First-principles data

At the TM level, trigonal GaAlBAs$_3$ [#156] (at 5 GPa) (remark: doubtful: the cell isn't fully relaxed) shows a cell volume per atom of 18.5 Å3/atom. According to HSE06, trigonal GaAl$_3$P$_3$Sb [#156] has a cell volume per atom of 22.5 Å3/atom. At the r2SCAN level, orthorhombic ordered Sn$_{0.5}$Ge$_{0.5}$O$_2$ [#47] (+3% uniaxial strain parallel to [100]) shows a cell volume per atom of 10.9 Å3/atom. At the PET-MAD-S 1.6 (machine-learned potential) level, monoclinic Ti$_2$VGeSi$_5$ [#5] shows a cell volume per atom of 13.7 Å3/atom. At the r2SCAN level, rhombohedral Ba$_3$Mn$_2$O$_8$ (barium hypomanganate) [#166] shows an E$_f$ of -2.57 eV/atom. At the r2SCAN level, orthorhombic ordered Hf$_{0.5}$Ti$_{0.5}$Si [#38] shows an E$_f$ of -0.80 eV/atom. At the HSE06 level, tetragonal TaNi$_2$ [#139] shows a calculated energy band gap of 0.00 eV. According to rVV10, rhombohedral CaMgAsI [#166] has a hole conductivity effective mass (directional harmonic mean) of 0.465 m_e, a Voigt–Reuss–Hill shear modulus of 15.64 GPa, an isotropic Young's modulus in the Voigt–Reuss–Hill (VRH) scheme of 39.62 GPa, a C$_{11}$ of 65.59 GPa and a C$_{12}$ of 21.17 GPa.